First-principles data

triclinic RhBi₂(100) in No. 2 by the study of adsorption in BEEF-vdW (on RPBE's structures) => BEEF-vdW ensemble spread in ΔE_ads(OH) 0.25 eV, BEEF-vdW ensemble spread in ΔE_ads(OOH) 0.33 eV, BEEF-vdW error estimate for the adsorption energy of OH relative to that of OOH 0.16 eV
monoclinic Pt₄Ag₃Au₅(001) in No. 8 by the study of adsorption in BEEF-vdW (on RPBE's structures) => BEEF-vdW ensemble spread in ΔE_ads(OH) 0.18 eV, BEEF-vdW ensemble spread in ΔE_ads(OOH) 0.31 eV, BEEF-vdW error estimate for the adsorption energy of OH relative to that of OOH 0.19 eV
rhombohedral AgInSe₂(101̄1) in No. 166 by the study of adsorption in BEEF-vdW (on RPBE's structures) => BEEF-vdW ensemble spread in ΔE_ads(OH) 0.29 eV, BEEF-vdW ensemble spread in ΔE_ads(OOH) 0.52 eV, BEEF-vdW error estimate for the adsorption energy of OH relative to that of OOH 0.28 eV
monoclinic PdIrO₄(101̄) in No. 10, slab: large by the study of adsorption in BEEF-vdW (on RPBE's structures) => BEEF-vdW ensemble spread in ΔE_ads(OH) 0.22 eV